{"formula": "indium oxychloride (InOCl)", "case": "atomically thin sheet, both in-plane lattice constants changed by +1.2%", "xc": "optB88-vdW", "remark": "without LO-TO splitting", "maximum zone-center phonon frequency (no LO-TO splitting) [cm-1]": 579}
{"formula": "PbLi2Sn", "sg": "Fm-3m, cubic", "case": "applied [110]–[001] shear of +1.5%", "xc": "MACE-MPA-0 (machine-learned potential)", "remark": "without LO-TO splitting", "maximum zone-center phonon frequency (no LO-TO splitting) [cm-1]": 256}
{"formula": "Al4Sb3As", "sg": "Amm2, orthorhombic", "case": "+1.6% isotropic strain within the (001) plane", "xc": "PET-OMAD-S (machine-learned potential)", "remark": "without LO-TO splitting", "maximum zone-center phonon frequency (no LO-TO splitting) [cm-1]": 341}
{"formula": "BaAgBi", "sg": "P63/mmc, hexagonal", "case": "P = 1 GPa", "xc": "PBEsol", "remark": "without LO-TO splitting", "maximum zone-center phonon frequency (no LO-TO splitting) [cm-1]": 135}